First-principles data

Task: estimate the transition-state theory on ωB97M-V//r²SCAN+rVV10 result for the reaction O-AlEt2* + NH3 → O-AlEt(NH2)* + C2H6 (co-reactant's ligand exchange; following O-H* + AlEt3 → O-AlEt2* + C2H6; the grafted Al is bonded to one O and one OH of the surface) on α-cristobalite SiO2(101) with 4.9 single Si-OH groups per nm² (1.63 nm² cell) (remark: r2SCAN+rVV10 missed its lab check on barriers).
Answer: log₁₀ of the first-order rate constant for reaction from the adsorbed state, in s⁻¹, at 400 °C 6.2

Task: estimate the transition-state theory on r²SCAN+rVV10 result for the reaction SiHCl3(g) → SiCl3* + H* (dissociative adsorption) at two neighbouring top atoms (bare Si and bare Si) on otherwise H-covered Si(111) (1.15 nm² cell) (remark: this method missed its lab check on barriers).
Answer: log₁₀ of the first-order rate constant for reaction from the adsorbed state, in s⁻¹, at 800 °C 11.6

Task: estimate the transition-state theory on rev-vdW-DF2//r²SCAN+rVV10 result for the reaction HfCl3* → HfCl2* + Cl* (further dissociation; following HfCl4 → HfCl3* + Cl*; the grafted Hf is bonded to two O of the surface) on unpassivated monoclinic HfO2(-111) surface (1.31 nm² cell) (remark: not checked against measurements).
Answer: log10 of the rate constant in s⁻¹ from the start of the path at 100 °C 5.0, log10 of the rate constant in s⁻¹ from the start of the path at 200 °C 6.5, log10 of the rate constant in s⁻¹ from the start of the path at 300 °C 7.5 and log10 of the rate constant in s⁻¹ from the start of the path at 400 °C 8.2

Q: What does transition-state theory on r²SCAN+rVV10 give for the reaction SiH3* → SiH* + H2(g) (elimination from an adsorbed fragment; the group's H leaves with one of its own H atoms) at the two atoms of one dimer (Ge-SiH3 and Ge-H) on otherwise H-covered Si(001)-2×1 (2.36 nm² cell) (remark: not checked against measurements)?
A: The log10 k (k in s⁻¹) at 400 °C is -2.2, the log10 k (k in s⁻¹) at 600 °C is 1.4, the log10 k (k in s⁻¹) at 800 °C is 3.6 and the log10 k (k in s⁻¹) at 1000 °C is 5.2.